Task: estimate the PBEsol ΔSCF on r²SCAN geometries result for the Sn_Y defect in C-type Y2O3 (charge +1, on the Y site with 6 O at 2.28 Å, atom: Y with 6 O at 2.24 to 2.38 Å, 3.5 Å from the defect) (remark: such values missed their lab check, which had only other elements).
Answer: Y 3d core-level shift relative to the same site in the perfect crystal 0.35 eV and Y 3d BE shift referenced to the mean over Y sites in the pristine host 0.33 eV